DFT results

Compound  Symmetry  System  Functional  Remark  Ionization energy [eV]
bismuth selenide bromide  P63mc, No. 186  free-standing 2D crystal, 1 layer  MS2  doubtful  6.64
Cs2F6Fe  P-3m1, No. 164  (11-20) surface, 12.2 Å film  DFT (r2SCAN)  -  6.17
Br6Li2RbSb  R-3, No. 148  (10-10) surface, 7.9 Å film  DFT (PBEsol)  -  6.31
MgPSe3  -  free-standing 2D crystal  SCAN+rVV10  -  6.26
Ge2HfO8Sn  Cmmm, No. 65  (010) surface, 9.9 Å film  DFT (PBEsol)  -  7.08
Cd2PbSe4Zn  Cm, No. 8  (010) surface, 10.6 Å film  hybrid DFT (HSE06)  -  5.48
Hf2PtSe3Te3  -  sheet  hybrid DFT (HSE06)  -  5.26
Se5Te  C2, No. 5  (100) surface, 15.8 Å film  DFT (r2SCAN)  -  5.71
ordered In0.8Ga0.2N  Imm2, No. 44  (100) surface, 6.9 Å film  DFT (PBEsol)  -  5.37
Au3O6Tl  C2/m, No. 12  free-standing 2D crystal, 1 layer  HSE06+D3  -  7.51
Sb2SiTe4  R-3m, No. 166  free-standing 2D crystal, 2 layers  hybrid DFT (HSE06)  -  4.70
CdS2TeZn2  P3m1, No. 156  (11-20) surface, 4.1 Å film  HISS  -  6.69
bismuth sulphide  R-3c, No. 167  (0001) surface, 6.2 Å film  DFT (PBEsol)  -  4.92
PbClI  P4/nmm  (100) surface, 7.1 Å film  DFT (LDA)  -  6.50
CsPdTe  C2/m, No. 12  (010) surface, 4.6 Å film  DFT (r2SCAN)  -  3.38
Al3AsGaN3  P3m1, No. 156  (11-20) surface, 6.5 Å film  DFT (r2SCAN)  -  4.76
ordered Ga0.25Al0.75P0.75As0.25  -  (11-20)-oriented film, about 10 Å thick (on the ordered crystal's own axes)  HISS+SOC  -  6.30
AuBr6Cs2Cu  I4/mmm, No. 139  (100) surface, 3.8 Å film  DFT (PBEsol)  -  5.19
Cd2HgS2Te  I-4m2, No. 119  (100) surface, 6.5 Å film  DFT (r2SCAN)  -  5.44
AsGaIn2P2  I-4m2, No. 119  (100) surface, 4.1 Å film  DFT (LDA)  -  5.21
HgSe3Zn2  Cc, No. 9  (010) surface, 6.2 Å film  r2SCAN+rVV10  -  5.80
ScAlN2  P4/nmm  (110) surface, 10.8 Å film  HSEsol  -  4.35
As2BaCaZn  Cmc21, No. 36  (110) surface, 12.5 Å film  HSEsol  -  3.15
AsB3PSb  Cm, No. 8  (010) surface, 8.5 Å film  DFT (LDA)  -  5.51
ordered Mg0.2Cd0.8S  I-4m2, No. 119  (100) surface, 8.2 Å film  PBEsol+D3(BJ)  -  6.02
ordered Hg0.6Zn0.4Te  Imm2, No. 44  (100) surface, 6.7 Å film  HSE12  -  5.64
AsB5P2Sb2  C2, No. 5  (100) surface, 7.7 Å film  SG4  -  4.68
As2Ca  Pnma, No. 62  (010) surface, 3.8 Å film  mTASK  -  4.38
V2TiO5  Cmcm  (010) surface, 9.6 Å film  DFT (r2SCAN)  -  4.51
CdZn4S2Se3  Imm2  (100) surface, 5.9 Å film  DFT (PBEsol)  -  5.68
K2O4PTl  Imm2, No. 44  (100) surface, 14.2 Å film  DFT (LDA)  -  5.02
Cd2OSe  Cmc21, No. 36  (110) surface, 7.2 Å film  DFT (PBEsol)  doubtful: the cells may differ in a second way, such as a distortion that only some of them made, so their differences needn't come from the stated change  5.84